When titanium solute at the Σ11[11̄0](113) symmetrical tilt grain boundary in face-centered cubic rhodium (most stable site, one solute atom per 0.84 nm²) is calculated with DFT-r2SCAN, the shortest Ti-Rh distance from the solute is 2.46 Å, the Bader charge of the Ti solute is 1.54 e and the Voronoi volume of the Ti solute is 13.9 Å³.